LaNiO2 (P4/mmm), -2% biaxial strain in the (100) plane by MN15-L => density of states within about 0.2 eV of the Fermi energy 0.148 states/eV per atom, electron spin polarization in an energy window around EF -30.54 %, largest on-site spin moment 1.083 Bohr magnetons
Pd2AgSn (Fm-3m) by LDA+SOC => density of states within about 0.2 eV of the Fermi energy 0.399 states/eV per atom, average vF 9.011 10⁵ m/s
Cu3In2Ni (P-3m1), -1.2% (10-10) biaxial strain by r²SCAN => density of states within about 0.2 eV of the Fermi energy 0.314 states/eV per atom, energy difference ΔE with respect to the unstrained lattice 1.379 meV atom⁻¹, average of the two in-plane principal stresses (tension taken as positive) -1.087 GPa
Fe3Zn (Pm-3m) by optB86b-vdW => density of states within about 0.2 eV of the Fermi energy 0.887 states/eV per atom, average vF 2.915 10⁵ m/s, electron spin polarization in an energy window around EF 1.06 %, largest on-site spin moment 2.343 Bohr magnetons
Ga4InP4Sb (R3m) by r²SCAN => density of states within about 0.2 eV of the Fermi energy 0.104 states/eV per atom
Sc2SnN (R-3m) by LDA => density of states within about 0.2 eV of the Fermi energy 0.293 states/eV per atom, average vF 5.454 10⁵ m/s
Ba4Zn (I4/mmm) by AM05 => density of states within about 0.2 eV of the Fermi energy 1.252 states/eV per atom
AuLiNb (Cmme), 12 GPa by r²SCAN+rVV10+SOC => density of states within about 0.2 eV of the Fermi energy 0.510 states/eV per atom
B4HfTa (Pmmm) by WC => density of states within about 0.2 eV of the Fermi energy 0.233 states/eV per atom
InNiRuSc (F-43m) by TPSS => density of states within about 0.2 eV of the Fermi energy 0.348 states/eV per atom, average vF 3.705 10⁵ m/s
alpha-Sr2VO4 (I4/mmm) by TPSS => density of states within about 0.2 eV of the Fermi energy 0.321 states/eV per atom, electron spin polarization in an energy window around EF 86.31 %, largest on-site spin moment 0.829 Bohr magnetons
CaRu2Si2Y (P4mm) by r²SCAN => density of states within about 0.2 eV of the Fermi energy 0.525 states/eV per atom, direction-averaged ωp 2.848 eV, Drude ħω_p (ab-plane component) 3.130 eV, Drude plasma energy ħω_p along the c axis 2.175 eV, (ρλ)_avg over directions 21.49 10⁻¹⁶ Ω m², (ρλ)_ab 18.32 10⁻¹⁶ Ω m²